First-principles data

Compound, Case, Functional, Remark, Stable charge with the Fermi level at the VBM of monolayer MoS2 [e], Stable charge with the Fermi level at the CBM of monolayer MoS2 [e]
O dangling bond with two Hf back bonds close to the interface of amorphous HfO2 on monolayer MoS2, "d_int = 1.2 Å (in a-HfO2, from interface #1)", HISS, one site in one model; shallow levels aren't counted, 1, -1
an S vacancy near the interface of h-BN on monolayer MoS2, "1.5 Å into the monolayer MoS2 from interface 2, at a site bonded to 3 Mo", HISS, one site in one model; shallow levels aren't counted; includes a wider rearrangement of the stack; a broken-symmetry spin state, 1, -1
an O dangling bond (backed by one Al) near the interface of amorphous Al2O3 on monolayer MoS2, 0.3 Å into the amorphous Al2O3 from interface 2, TASK, one site in one model; shallow levels aren't counted; a nearby site is lower; a lower state of another sort isn't counted; includes a wider rearrangement of the stack, 1, -1
an S vacancy near the interface of amorphous SiO2 on monolayer MoS2, "1.5 Å into the monolayer MoS2 from interface 2, at a site bonded to 3 Mo", HSE06+D3(BJ), one site in one model; shallow levels aren't counted; a nearby site is lower; the defect moves or rebonds away from this site; a broken-symmetry spin state, 1, -1